Calculated properties

- InGaAl₃P₅(100) slab (Imm2), thickness t = 5.9 Å: DFT-HSE06 ionization energy 5.90 eV
- ScBi₂SbSe₆ (Cm), freestanding sheet, number of layers: 1: DFT (LDA) (remark: doubtful) ionization energy 5.91 eV
- Ba₂Cu₂O₃(100) slab (C2/m), thickness t = 6.5 Å: DFT-HSE06 ionization energy 4.34 eV
- ScOI (C2/m), sheet, 2 layers: HSE06+D3 ionization energy 6.36 eV
- InAl₂BAs₄(11-20) slab (R3m), thickness t = 9.8 Å: DFT-HSE06 ionization energy 5.15 eV
- Al5P2AsSb2 (R3m), (11-20) surface, 8.2 Å film: DFT-r2SCAN ionization energy 5.34 eV
- GaSe, sheet: DFT-PBEsol ionization energy 5.83 eV
- Cd₅SSe₄(100) slab (I-4m2), thickness t = 4.3 Å: DFT-PBEsol ionization energy 5.72 eV
- KCuTe(11-20) slab (P-6m2), thickness t = 11.0 Å: HLE16 ionization energy 4.95 eV
- Sn₂GeSe₃(11-20) slab (P3m1), thickness t = 8.2 Å: DFT-PBEsol ionization energy 4.67 eV
- CuSbTe(110) slab (Pnma), thickness t = 8.2 Å: DFT (LDA) ionization energy 5.00 eV
- InAl₂P₃(010) slab (Cc), thickness t = 17.8 Å: DFT-r2SCAN ionization energy 5.75 eV